Computed values

Compound & Symmetry & System & Theory & Net spin on all the As atoms [electrons] & Net spin on all the C atoms [electrons] & Net spin on all the Si atoms [electrons] \\
\hline
4H-SiC & P6$_3$mc & complex of a carbon vacancy and an arsenic atom occupying a silicon lattice site (V$_{\mathrm{C}}$–As$_{\mathrm{Si}}$), 4H, charge state 0, S = 1/2, hexagonal Si and quasi-cubic C sites, approximately Cs symmetry & HSE06 & 0.04 & 0.29 & 0.67 \\